Computed values

## SiO₂(101) (α-cristobalite, 4.9 single silanols/nm²), band of the O-H stretch of OH bonded to Si (2 modes per cell) at the reacting site after the step O-SiMe3* + WF6 → O-WF5* + SiMe3F (earlier: SiMe3(NMe2) binds at O-H and loses NMe2 as HNMe2), 1.6 nm² cell
rev-vdW-DF2 results
remark: not checked against measurements; the product may have lower forms
IR band intensity per simulation cell (electric field along the surface normal): 56 km/mol